Calculated properties

HfZr2Rh3, thin (001)-oriented layer, ca. 15 Å thick, in the ordered crystal's own setting, outermost Rh sites occupied by Co
functional: DFT-HSE06
calculated band-gap energy: 0.00 eV

Y4Au3Zn in #123
functional: DFT-PBEsol
c33: 127.7 GPa
c44: 39.24 GPa
νH: 0.319
longitudinal sound velocity vl (polycrystalline): 3.772 km s⁻¹
polycrystalline shear wave velocity: 1.944 km s⁻¹
Debye temperature from elastic constants: 230.6 K

CsYCdBr6 in P312, (11-20) surface, 14.3 Å film
functional: vdW-DF-cx
ionization energy: 6.86 eV

stannite-type Cu2HgSiTe4, Ag_{Cu} center, 1 out of 8
functional: r2SCAN0
calculated largest Eg near the Fermi energy: 1.549 eV
calculated highest occupied to lowest unoccupied eigenvalue gap: 1.549 eV

Ba3Ti2MnO9 in #164, V_{Ba}× center (site 2 of 2), 30-site supercell
functional: r2SCAN+rVV10
total magnetic moment per cell: 4.003 μB
highest spin moment of any atom: 2.501 μB

SrZnC2O6 in R-3, S substituting for O, 4.17% S
functional: DFT-HSE06
calculated largest Eg near the Fermi energy: 5.051 eV
calculated highest occupied to lowest unoccupied eigenvalue gap: 5.051 eV

Zr2TiS4Se2 in #8
functional: HSE06+D3(BJ)
calculated band-gap energy: 1.06 eV

YInBi2, thin (110)-oriented layer, about 9 Å thick, with scandium in place of the outermost yttrium
functional: DFT-HSE06
calculated band-gap energy: 0.00 eV

MgTiCuIn, thin (110)-oriented layer, about 11 Å thick, with gallium in place of the outermost indium
functional: DFT-PBEsol
magnetic moment per atom: 0.15 μ_B/atom

YScAgZn in #216
functional: DFT-PBEsol
lowest zone-center optical phonon frequency (negative if imaginary): 82.38 cm⁻¹

CaYAuSeTe2 in #63, Co_{Au} center, 1 out of 6
functional: r2SCAN+rVV10
remark: doubtful: the run may have ended in a false, metastable or unconverged electronic or spin state
substitutional energy: 0.35 eV

SnGeBi4Te8 in #10
functional: rVV10
calculated band-gap energy: 0.42 eV

InGa4AlSb6 in #3, V_{Ga}× center (site 1 of 2), 24-atom supercell, elemental reference states
functional: PET-OMAD-S (machine-learned potential)
formation energy: 2.13 eV

MgLaZn in #189
functional: MACE-MPA-0 (machine-learned potential)
average volume per atom: 25.5 Å³ per atom

Ti6CN in #163, V_{C}× center, 48-site supercell
functional: optPBE-vdW
remark: doubtful: the average over energy may be far from the value at the Fermi level itself, and can even change the other way
density of states within about 0.4 eV of the Fermi energy: 0.994 states/eV per atom

Bi5SbS3Te6, sheet
functional: MS0
remark: doubtful
conduction band minimum below the vacuum level: 4.39 eV